DFT-PBEsol predicts that N1 Ta1 Zr1 (P4/nmm, no. 129) (with the lattice vectors of TaMoN) has a DOS within ~0.2 eV of E_F of 0.661 states/eV per atom.
In the lab, unstrained InN (P63mc) shows a band gap of 0.7 eV (300 K, direct). hybrid DFT (HSE06) predicts that wurtzite indium mononitride (P63mc, no. 186) ([1-100]–[0001] shear strain: +3%) has a computed E_g^dir of 0.685 eV, an elastic strain energy of 2.256 meV/atom and a shearing stress (τ) of 1.796 GPa.